Formula	Symmetry	Functional	Calculated band-gap energy [eV]
HfPb2GeO8	No. 47	CAM-B3LYP	4.35